Within DFT-r2SCAN, monoclinic Cu3GeSe2S2 in No. 5 is found to have a V_zz(S) of 12.0 ×10²¹ V/m², an EFG asymmetry parameter η at the S site of 0.08, a modulus of the sulfur nuclear quadrupole coupling e²Qq/h of 20.2 MHz and a highest zero-field quadrupole resonance frequency of the S nuclei of 10.1 MHz.
trigonal MgNi2In2 in No. 164 was studied in DFT-r2SCAN, where its V_zz(Mg) equals 2.57 ×10²¹ V/m², its EFG asymmetry parameter η at the Mg site equals 0.00, its modulus of the magnesium nuclear quadrupole coupling e²Qq/h equals 12.4 MHz, its highest zero-field quadrupole resonance frequency of the Mg nuclei equals 3.71 MHz, its V_zz(Ni) equals 0.18 ×10²¹ V/m² and its EFG asymmetry parameter η at the Ni site equals 0.00.
BaSrCuZn in R3m was studied in r²SCAN+rVV10, where its V_zz(Zn) equals 5.49 ×10²¹ V/m², its EFG asymmetry parameter η at the Zn site equals 0.00, its modulus of the zinc nuclear quadrupole coupling e²Qq/h equals 16.2 MHz and its highest zero-field quadrupole resonance frequency of the Zn nuclei equals 4.86 MHz.
Sr2Pt4AlSi3 in P-4m2 was studied in DFT-r2SCAN, where its V_zz(Sr) equals 2.71 ×10²¹ V/m², its EFG asymmetry parameter η at the Sr site equals 0.14, its modulus of the strontium nuclear quadrupole coupling e²Qq/h equals 20.0 MHz, its highest zero-field quadrupole resonance frequency of the Sr nuclei equals 3.32 MHz, its V_zz(Al) equals -0.74 ×10²¹ V/m² and its EFG asymmetry parameter η at the Al site equals 0.00.
Within r²SCAN+rVV10, orthorhombic RbNiUSe3 in No. 63 is found to have a V_zz(Rb) of 2.18 ×10²¹ V/m², an EFG asymmetry parameter η at the Rb site of 0.83, a modulus of the rubidium nuclear quadrupole coupling e²Qq/h of 7.04 MHz, a highest zero-field quadrupole resonance frequency of the Rb nuclei of 3.90 MHz, a V_zz(Ni) of -5.81 ×10²¹ V/m² and an EFG asymmetry parameter η at the Ni site of 0.71.
Within r²SCAN+U, T′-Nd2CuO4 in I4/mmm is found to have a V_zz(Cu) of -5.86 ×10²¹ V/m², an EFG asymmetry parameter η at the Cu site of 0.00, a modulus of the copper nuclear quadrupole coupling e²Qq/h of 31.2 MHz and a highest zero-field quadrupole resonance frequency of the Cu nuclei of 15.6 MHz.
Within DFT-r2SCAN, orthorhombic CaMg5Ga2 in No. 71 is found to have a V_zz(Ca) of 2.51 ×10²¹ V/m², an EFG asymmetry parameter η at the Ca site of 0.28, a modulus of the calcium nuclear quadrupole coupling e²Qq/h of 2.47 MHz, a highest zero-field quadrupole resonance frequency of the Ca nuclei of 0.526 MHz, a V_zz(Ga) of 2.14 ×10²¹ V/m² and an EFG asymmetry parameter η at the Ga site of 0.44.
Within r²SCAN+U, 2H-cuprous ferrite in No. 194 is found to have a V_zz(O) of 3.04 ×10²¹ V/m², an EFG asymmetry parameter η at the O site of 0.03, a modulus of the oxygen nuclear quadrupole coupling e²Qq/h of 1.88 MHz and a highest zero-field quadrupole resonance frequency of the O nuclei of 0.564 MHz.
monoclinic Na2CeCrSe4 in No. 10 was studied in DFT-r2SCAN, where its V_zz(Cr) equals -1.59 ×10²¹ V/m², its EFG asymmetry parameter η at the Cr site equals 0.33, its modulus of the chromium nuclear quadrupole coupling e²Qq/h equals 5.78 MHz and its highest zero-field quadrupole resonance frequency of the Cr nuclei equals 2.94 MHz.
Within r²SCAN+U, Ca2NiRuO6 in C2/m is found to have a V_zz(Ca) of -2.47 ×10²¹ V/m², an EFG asymmetry parameter η at the Ca site of 0.47, a modulus of the calcium nuclear quadrupole coupling e²Qq/h of 2.43 MHz, a highest zero-field quadrupole resonance frequency of the Ca nuclei of 0.510 MHz, a V_zz(Ni) of 0.37 ×10²¹ V/m² and an EFG asymmetry parameter η at the Ni site of 0.72.
Within DFT-r2SCAN, rhombohedral SrNiPd2In4 in No. 166 is found to have a V_zz(Sr) of 1.16 ×10²¹ V/m², an EFG asymmetry parameter η at the Sr site of 0.00, a modulus of the strontium nuclear quadrupole coupling e²Qq/h of 8.59 MHz, a highest zero-field quadrupole resonance frequency of the Sr nuclei of 1.43 MHz, a V_zz(Pd) of 0.21 ×10²¹ V/m² and an EFG asymmetry parameter η at the Pd site of 0.00.
Na3Ba3As2P in P-62m was studied in r²SCAN+rVV10, where its V_zz(Na) equals -0.50 ×10²¹ V/m², its EFG asymmetry parameter η at the Na site equals 0.54, its modulus of the sodium nuclear quadrupole coupling e²Qq/h equals 1.26 MHz, its highest zero-field quadrupole resonance frequency of the Na nuclei equals 0.657 MHz, its V_zz(Ba) equals 10.5 ×10²¹ V/m² and its EFG asymmetry parameter η at the Ba site equals 0.03.
Y2CoGa in Amm2 was studied in DFT-r2SCAN, where its V_zz(Co) equals 4.89 ×10²¹ V/m², its EFG asymmetry parameter η at the Co site equals 0.26, its modulus of the cobalt nuclear quadrupole coupling e²Qq/h equals 49.7 MHz, its highest zero-field quadrupole resonance frequency of the Co nuclei equals 10.6 MHz, its V_zz(Ga) equals 8.50 ×10²¹ V/m² and its EFG asymmetry parameter η at the Ga site equals 0.39.
FrK3S2 in Pmc21 was studied in r²SCAN+rVV10, where its V_zz(Fr) equals 14.6 ×10²¹ V/m² and its EFG asymmetry parameter η at the Fr site equals 0.01.
Within DFT-r2SCAN, monoclinic Li6Hf2O7 in No. 15 is found to have a V_zz(Hf) of -7.30 ×10²¹ V/m², an EFG asymmetry parameter η at the Hf site of 0.08, a modulus of the hafnium nuclear quadrupole coupling e²Qq/h of 594 MHz and a highest zero-field quadrupole resonance frequency of the Hf nuclei of 127 MHz.
Within DFT-r2SCAN, tetragonal V2NiIr9 in No. 123 is found to have a V_zz(V) of 0.10 ×10²¹ V/m², an EFG asymmetry parameter η at the V site of 0.07, a modulus of the vanadium nuclear quadrupole coupling e²Qq/h of 0.129 MHz, a highest zero-field quadrupole resonance frequency of the V nuclei of 0.028 MHz, a V_zz(Ni) of -1.94 ×10²¹ V/m² and an EFG asymmetry parameter η at the Ni site of 0.04.
Within DFT-r2SCAN, tetragonal FeCoAl2 in No. 123 is found to have a V_zz(Fe) of -3.49 ×10²¹ V/m², an EFG asymmetry parameter η at the Fe site of 0.00, a V_zz(Co) of 2.96 ×10²¹ V/m², an EFG asymmetry parameter η at the Co site of 0.00, a modulus of the cobalt nuclear quadrupole coupling e²Qq/h of 30.0 MHz and a highest zero-field quadrupole resonance frequency of the Co nuclei of 6.44 MHz.
rhombohedral RbIn2PuI6 in No. 146 was studied in r²SCAN+U, where its V_zz(Rb) equals 1.15 ×10²¹ V/m², its EFG asymmetry parameter η at the Rb site equals 0.25, its modulus of the rubidium nuclear quadrupole coupling e²Qq/h equals 3.70 MHz and its highest zero-field quadrupole resonance frequency of the Rb nuclei equals 1.87 MHz.
tetragonal AcZn2VN4 in No. 121 was studied in DFT-r2SCAN, where its V_zz(V) equals -4.34 ×10²¹ V/m², its EFG asymmetry parameter η at the V site equals 0.00, its modulus of the vanadium nuclear quadrupole coupling e²Qq/h equals 5.45 MHz, its highest zero-field quadrupole resonance frequency of the V nuclei equals 1.17 MHz, its V_zz(N) equals 3.48 ×10²¹ V/m² and its EFG asymmetry parameter η at the N site equals 0.64.
La2O2Te in P63/mmc was studied in DFT-r2SCAN, where its V_zz(La) equals -4.41 ×10²¹ V/m², its EFG asymmetry parameter η at the La site equals 0.00, its modulus of the lanthanum nuclear quadrupole coupling e²Qq/h equals 22.0 MHz, its highest zero-field quadrupole resonance frequency of the La nuclei equals 4.70 MHz, its V_zz(O) equals -1.64 ×10²¹ V/m² and its EFG asymmetry parameter η at the O site equals 0.00.
Within r²SCAN+rVV10, C15H12CuIN2O in P-1 is found to have a V_zz(Cu) of -5.39 ×10²¹ V/m², an EFG asymmetry parameter η at the Cu site of 0.37, a modulus of the copper nuclear quadrupole coupling e²Qq/h of 28.7 MHz, a highest zero-field quadrupole resonance frequency of the Cu nuclei of 14.7 MHz, a V_zz(O) of -13.0 ×10²¹ V/m² and an EFG asymmetry parameter η at the O site of 0.25.
Within r²SCAN+rVV10, monoclinic Na2Ga2Te3Se in No. 5 is found to have a V_zz(Na) of 0.96 ×10²¹ V/m², an EFG asymmetry parameter η at the Na site of 0.41, a modulus of the sodium nuclear quadrupole coupling e²Qq/h of 2.43 MHz, a highest zero-field quadrupole resonance frequency of the Na nuclei of 1.25 MHz, a V_zz(Ga) of 3.21 ×10²¹ V/m² and an EFG asymmetry parameter η at the Ga site of 0.09.
Within DFT-r2SCAN, tetragonal Mg2Au3Zn in No. 123 is found to have a V_zz(Mg) of 0.04 ×10²¹ V/m², an EFG asymmetry parameter η at the Mg site of 0.00, a modulus of the magnesium nuclear quadrupole coupling e²Qq/h of 0.209 MHz, a highest zero-field quadrupole resonance frequency of the Mg nuclei of 0.063 MHz, a V_zz(Zn) of -0.27 ×10²¹ V/m² and an EFG asymmetry parameter η at the Zn site of 0.00.
Within r²SCAN+rVV10, monoclinic Rb2CaHg2Se4 in No. 12 is found to have a V_zz(Rb) of -0.98 ×10²¹ V/m², an EFG asymmetry parameter η at the Rb site of 0.37, a modulus of the rubidium nuclear quadrupole coupling e²Qq/h of 3.15 MHz, a highest zero-field quadrupole resonance frequency of the Rb nuclei of 1.61 MHz, a V_zz(Ca) of 3.24 ×10²¹ V/m² and an EFG asymmetry parameter η at the Ca site of 0.17.